First-principles data

When BaPtAs2O5 (Pnma) is calculated with r2SCAN, the calculated least direct gap is 2.34 eV.